DFT results

* HCOO(ads) → CO₂(ads) + H(ads) on Rh(111) at a CO precoverage of 6.0 nm⁻², supercell area of 1.01 nm²: optB88-vdW//rev-vdW-DF2 (remark: not checked against measurements) reaction energy (each species adsorbed separately) 0.13 eV
* amorphous InGaZnO4 (cooled at 270 K/ps), O atom (bonded to 2 Ga and 1 Zn; 3.14 Å from the defect) at an O vacancy holding one H (charge +1; as H on metal; the missing O was bonded to 2 In and 2 Zn; nearest metals Zn at 2.0 Å, Zn at 2.0 Å, In at 2.1 Å, Zn at 3.2 Å and Ga at 3.3 Å): r²SCAN (remark: such values missed their lab check; a learned potential made the glass; includes a lasting rearrangement of the glass) quadrupole coupling C_Q of ¹⁷O 5.47 MHz, field-gradient asymmetry η 0.60
* perovskite-phase SrTiO₃ with Zr occupying 1 of the Ti sites in 4 formula units, stress-free, space group P1, pseudocubic axes a ≤ b ≤ c, single domain at 0 K and fixed strain: GGA-PBEsol (remark: the same calculation in r2SCAN+rVV10 missed its lab check; a very soft mode makes the permittivity uncertain along one axis; the cell is polar, so this may be a frozen ferroelectric's response; omits the quantum motion that keeps real SrTiO3 non-polar) mean static permittivity 90.2, static permittivity along a 107, static permittivity along b 111, static permittivity along c 52.5
* magnesium-doped ZrO₂ in the polar Pca2_1 phase, Mg on 3.12% of cation sites with compensating V_O on 1.56% of O sites, Zr₃₁MgO₆₃ SQS supercell, one configuration, matched to the polar phase's (111) plane at -3% biaxial strain, own lowest-energy orientation: r2SCAN+rVV10 (remark: not checked against measurements) energy relative to the polar Pca21 film 0.0 meV per formula unit
* Si0.5Ge0.5(100)-(2×1), with one Cl on each dimer atom, reaction Cl* + Si2H6 → SiH3* + SiH3Cl, 1.22 nm² cell: HSE06-D3(BJ)//r2SCAN+rVV10 (remark: r2SCAN+rVV10 missed its lab check on barriers; a lower, reacted state exists; one random arrangement of the alloy) activation barrier (from the adsorbed state) 1.81 eV
* alpha-Al₂O₃ (R3̄c), C_O, q = -2, point group C1: PBEsol at r2SCAN's lattice mean distance from C to 3 Al neighbours (for the defect's C) 1.903 Å
* HfSi2 (Cmcm), antisite disorder, long-range order parameter 0.76, where 1 is ordered and 0 random: GGA-PBEsol (remark: the lattice partly rebuilt itself on relaxing) shortest distance from Hf to the nearest Hf 2.70 Å, shortest distance from Hf to the nearest Si 2.51 Å, shortest distance from Si to the nearest Si 2.26 Å
* InGaZnO4 (R3m) with Ti on 6.25% of the In sites (7.7×10²⁰ cm⁻³), crystal with Ga and Zn in separate layers, periodic array of neutral dopants, at the undoped r2SCAN lattice, no spin-orbit coupling: TASK on r2SCAN geometries (remark: the same calculation in HSE06 missed its lab check; the band is ill-defined, so it's taken as rigid; dopant states pin the Fermi level, so the carrier count is an estimate) Fermi level above the valence band edge 3.430 eV, rise of the absorption edge 0.765 eV
* the reaction N2H4* → NH2NH* + H* on Mo(110) precovered with 8.0 O per nm², 1.12 nm² cell: RPBE//rev-vdW-DF2 (remark: the barrier may be too high, as the path starts above the reactants' lowest state) activation barrier from the adsorbed reactant 1.17 eV, reverse activation barrier from the separately adsorbed products 1.74 eV, energy of the transition state less that on the clean surface, both relative to the gas 0.60 eV
* cubic Y₄PdGa₁₂ (Im3̄m), r2SCAN-relaxed structure: PBEsol + Boltzmann transport with a constant mean free path (remark: not checked against measurements) transverse orbital magnetoresistance Δρ/ρ (averaged over three axes, with field times mean free path at 100 T nm) 8.6 %, transverse orbital magnetoresistance Δρ/ρ (averaged over three axes, with field times mean free path at 1000 T nm) 210 %, longitudinal orbital magnetoresistance Δρ/ρ (averaged over three axes, with field times mean free path at 100 T nm) 5.7 %, longitudinal orbital magnetoresistance Δρ/ρ (averaged over three axes, with field times mean free path at 1000 T nm) 47 %
* CH₂CHCHCH₂* + O* → CH₂CHCCH₂* + OH* step on the (101̄5) surface of Ru: r2SCAN+rVV10//rev-vdW-DF2 (remark: the same calculation in rev-vdW-DF2 missed its lab check) activation barrier from the separately adsorbed reactants 2.11 eV
* a shorted capacitor of wurtzite Al0.67Sc0.33N (0001) between Ti(0001) electrodes, 8 cation planes thick, ordered alloy with zigzag chains of the rarer cation, hcp Ti strained to fit the film, single domain, at the interface that the polarization points away from: r2SCAN+rVV10 (remark: not checked against measurements; an electrode reconstructed; an interface reacted) areal density of contacts from the film's Sc to the electrode's Ti 21.7 per nm², shortest length of contacts from the film's Sc to the electrode's Ti 2.87 Å, mean length of contacts from the film's Sc to the electrode's Ti 3.26 Å